First-principles data

formula, space group, method, electron DOS effective mass [m₀], effective density of states in the conduction band at 300 K [per cm³], energy separation to the next conduction band [eV], effective mass of a hole (m*h) [m₀], hole DOS effective mass [m₀], Nv at 300 K [per cm³]
C6H18MgN4O12S2, "P-1, triclinic", r2SCAN+rVV10, 8.2, 5.9e+20, 0.20, 23, 14, 1.3e+21